First-principles data

| compound | symmetry | functional | largest atomic spin magnetic moment [μB] |
|---|---|---|---|
| triclinic V₂Cu₃O₈ | P1̄ | HISS | 0.798 |